Computed values

[HISS+SOC] MgCdSi2Sb2P2 (C2) (remark: doubtful: it includes the strain energy of another functional's geometry): energy of mixing from MgCdSi2P4 and MgCdSi2Sb4 in the I-4 structure = 60.04 meV/atom